First-principles data

We ran r2SCAN+rVV10 on the band of the bend of OH bonded to Ga and In (the highest in wavenumber of 5 such; one mode per cell) at the reacting site after the step O-SiH2(NEt2)* + H2O → O-SiH2(OH)* + HNEt2 (earlier: SiH2(NEt2)2 binds at O-H and loses NEt2 as HNEt2) on amorphous InGaZnO₄ surface carrying 6.9 × 10¹⁴ OH/cm² (A_cell = 1.2 nm²) (remark: such values missed their lab check in r2SCAN+rVV10; one small patch, and a learned potential made the glass; the product may have lower forms) and found that its wave number (harmonic) is 1100 cm-1 and its harmonic freq. (deuterated, H → D) is 809 cm-1.
When Rh₆₅Ti₃₅ with an amorphous structure (melt-quench model, fixed atomic positions) is calculated with r2SCAN + Kubo-Greenwood on PBEsol geometries (remark: this method missed its lab check on glasses; one sample is partly crystalline; a learned potential made the glass), the ρ_res is 167 uOhm cm.
We ran ωB97M-V//ωB97X-D3(BJ) on gaseous SeCl(OtBu) (name: (tert-butoxo)chloroselenium) (remark: the ion is at best metastable) and found that its cation relaxation energy (E_relaxed − E_neutral geometry) is -0.28 eV.
When the gas-phase reaction ZrHF₃ + H₂ → ZrH₂F₂ + HF is calculated with collision-limit rate theory on r2SCAN-D4//ωB97X-D3(BJ) (remark: the same calculation in ωB97M-V missed its lab check on rates; no saddle was found, and the real rate may be far lower), the log10 of an upper limit on the rate constant (cm³ molecule⁻¹ s⁻¹) at 100 °C in the high-pressure limit is -40.7, the log10 of an upper limit on the rate constant (cm³ molecule⁻¹ s⁻¹) at 200 °C in the high-pressure limit is -33.8, the log10 of an upper limit on the rate constant (cm³ molecule⁻¹ s⁻¹) at 300 °C in the high-pressure limit is -29.3 and the log10 of an upper limit on the rate constant (cm³ molecule⁻¹ s⁻¹) at 400 °C in the high-pressure limit is -26.1.
We ran r2SCAN+rVV10//rev-vdW-DF2 on *HCOOH → *HCOO + *H on CO*-precovered Ir(211), 9.1 CO* nm⁻² (lateral cell area: 1.09 nm²) (remark: the same calculation in rev-vdW-DF2 missed its lab check on clean surfaces' barriers; any barrier to entering the layer is left out) and found that its transition-state energy relative to the gas-phase reactant is -0.41 eV.
When an O atom (bonded to 2 Si at 1.60 to 1.62 Å with an angle of 159°; 3.9 Å from the defect's centre; 1.9 Å into the amorphous SiO2 from the interface) at a Si dangling bond (backed by three Si, a centre of the Pb family) (charge -1; 0.6 Å into the Si from the interface) in a stack of Si(111)–SiO₂ interface model 2 is calculated with HSE06 hybrid DFT (remark: one small model of the interface), the O IAO charge (ground state) is -0.91 e.
When the Ga-C pair (Ga_{As}–C_{As}) in gallium arsenide (charge +1, Cs symmetry, local vibrational mode: the highest of 3) is calculated with r2SCAN meta-GGA (remark: the structure may be metastable in r2SCAN; the ground state's spin is unsure), the wave number within the harmonic approximation is 575 cm-1, the harmonic vibrational frequency (64-site supercell, single k-point) is 591 cm-1 and the ω_harm (¹²C → ¹³C at the defect's C) is 554 cm-1.
When the reaction Hf(CH3O)(MeCp)2(CH3)(NH2)* → Hf(CH3O)(MeCp)2(CH3)(NH)* + H* on Hf/N-terminated HfN(100) is calculated with harmonic transition-state theory on r2SCAN+rVV10//rev-vdW-DF2 (remark: the same calculation in rev-vdW-DF2 missed its lab check on barriers; DFT didn't follow the whole path), the 200 °C forward rate constant, log10(k/s⁻¹) is 3.2, the 300 °C forward rate constant, log10(k/s⁻¹) is 5.0, the 400 °C forward rate constant, log10(k/s⁻¹) is 6.2 and the log10 k_b (s⁻¹ per site, unit coverages) at 300 °C is 0.9.
When the reaction Co(iPr-amd)2* + H* → Co(iPr-amd)* + HiPr-amd* on Co/Si-terminated CoSi(100) precovered with 10.2 H per nm² (1.56 nm² cell, HiPr-amd: N,N'-diisopropylacetamidine, iPr-amd: N,N'-diisopropylacetamidinate) is calculated with harmonic transition-state theory on RPBE//rev-vdW-DF2 (remark: close to its periodic image, so may depend on the cell's size; the barrier may be far too high, as the path may not begin at the reactant's lowest pose; may be too fast, as any rise to the separated fragments isn't counted), the log10 of the forward rate constant in site⁻¹ s⁻¹ at 200 °C and unit coverages is -0.4, the log10 of the forward rate constant in site⁻¹ s⁻¹ at 300 °C and unit coverages is 2.1 and the log10 of the forward rate constant in site⁻¹ s⁻¹ at 400 °C and unit coverages is 3.9.
We ran HSE06-D3(BJ)//r2SCAN+rVV10 on the etch step H2O2(g) → H2O (near the surface, with no covalent bond to it) + O (on the site's own Si and its neighbour Si), with the surface's Si-Si (the named bond) parted (the first reaction of H2O2 near the Si-Si chain bond of (*Si)(*SiH)Si(OH)2; once the site has reacted with 1 H2O) on H-terminated Si(110) (one H per surface Si atom) (1.25 nm² slab model) (remark: r2SCAN+rVV10 missed its lab check on barriers; another bond may react more easily) and found that its forward barrier from the adsorbed state is 1.07 eV, its ΔE‡ measured from the separated reactants is 0.53 eV and its reverse activation energy is 5.95 eV.
We ran r2SCAN meta-GGA on the vacancy-P pair (V_{Hf}–P_{Si}) in zircon-type hafnium silicate (most stable geometry for each charge state) (remark: not checked against measurements) and found that its lowest principal elastic dipole moment at charge -3 and E_F = E_v (positive sign: defect expands the lattice) is 8.9 eV, its intermediate principal value of the force dipole tensor (elastic dipole, positive for dilation of the crystal) in the -3 charge state, E_F at the valence band top is 13.2 eV and its largest elastic dipole eigenvalue at charge -3, Fermi energy at the valence-band maximum (positive if the lattice expands) is 13.3 eV.
We ran PBEsol on r2SCAN geometries on vanadium on the Si site in nickel disilicide in No. 225 (remark: not checked against measurements) and found that its dissolution energy of V with elemental bulk V and Si as reference states is 0.54 eV.
We ran BEEF-vdW on rev-vdW-DF2 geometries on an ordered monolayer of the alcohol C4H10O (R-OH → RO* + H*, R = butyl, H* on a surface anion) on bare tetragonal SrTiO3(001), SrO-ended (remark: not checked against measurements; a small difference, which magnifies errors) and found that its differential reaction energy per molecule from 3.30 to 4.95 molecules/nm² (negative = favorable) is -1.1 eV.
When the dissociation of SiF₂I₂* into SiF₂I* and I* on Si-terminated hexagonal MoSi₂(10-11) is calculated with harmonic transition-state theory on RPBE//rev-vdW-DF2 (remark: the reactant is unbound in this method, so this means little), the 200 °C forward rate constant, log10(k/s⁻¹) is 6.8, the 300 °C forward rate constant, log10(k/s⁻¹) is 7.8 and the 400 °C forward rate constant, log10(k/s⁻¹) is 8.5.
When polar orthorhombic (Pca21) HfO2 with La on 6.25% of the cation sites and compensating vacancies on 1.56% of the O sites, with the dopants filling adjacent cation planes in turn, normal to the polar phase's b axis (stress-free, Hf30La2O63 cell) is calculated with r2SCAN+rVV10, the mean Bader charge on La atoms is 2.14 e, the mean Bader charge on Hf atoms is 2.72 e and the mean Bader charge on O atoms is -1.37 e.
When an isolated Al adatom at the A-type step (square microfacet) of Hf(0001) is calculated with RPBE (remark: the same calculation in r2SCAN+rVV10 missed its lab check on barriers; the slab's magnetism may be an artefact), the diffusion barrier for hopping along the lower step edge is 0.568 eV.